According to r²SCAN+rVV10, P-3m1 Sb2Te(0001) on Pmmn Cu3Sn(021) has a work of separation of 0.74 J/m², a shortest distance across of 2.60 Å and a contact potential of -0.33 eV.

At the r²SCAN level, an a-SiO2/mostly crystalline HfO2 interface with a 75/25 Dy/La mixed-oxide layer (remark: a learned potential made the glass) shows a threshold shift of -0.403 V, an added thickness of 2.624 Å and an energy per cation from its crystalline oxide of -0.207 eV.

At the r²SCAN+rVV10 level, Ag(100) [Fm-3m]/CdSe(100) [F-43m] (remark: this method failed a lab check: work of separation) shows a work of separation of 0.86 J/m².

According to r²SCAN with HSE06 band edges, a NbMnGe/GaN(0001) Schottky junction (remark: this method failed its lab check) has an electron barrier of 0.99 eV and a hole barrier of 2.16 eV.